Computed values

DFT-PBE run on LaYAl2O6 in I-42m, ε_[100] = +0.8%, uniaxial finished: energy difference ΔE with respect to the unstrained lattice = 0.529 meV per atom, uniaxial normal stress (compression negative) = 2.187 GPa
DFT-PBE run on orthorhombic lanthanum dititanate in Cmc21, (001) biaxial strain, ε = -0.75% finished: energy difference ΔE with respect to the unstrained lattice = 0.956 meV per atom, average in-plane stress (tensile positive) = -1.481 GPa